baddeleyite-type TiO₂ [#14], Ge on the O site (3-fold site), 6.25% Ge by r²SCAN -> lattice constant a 5.046 Å, lattice parameter b 4.936 Å, lattice constant c 5.052 Å, ⟨d_NN⟩ (dopant site, 3-fold coordination) 2.047 Å, ΔV/V (per-atom volumes) 6.126 %